Sr2LuSbO6 (Fm-3m): calculated and measured properties

Density
- calculated, r2SCAN meta-GGA: 6.76 g/cm³
- calculated, r2SCANh: 6.81 g/cm³
- measured: 6.9 g/cm³ (cubic)